formula  symmetry  method  K0 [GPa]
NaCa3Mn8O16  Pm  r²SCAN+U  140